defect complex V_O + 2 H near the heterointerface of an amorphous ZrO₂ film on amorphous Al₂O₃ (a-Al₂O₃ side of interface 1, d = 0.1 Å) was studied in TASK (remark: one site in one model; one charge is only metastable; the glass itself may hold the carrier; the passivant doesn't stay bonded at the defect; the same calculation in HSE06 missed its lab check), where its thermodynamic transition level ε(+3/+2) relative to the valence band maximum of amorphous ZrO₂ equals -0.65 eV.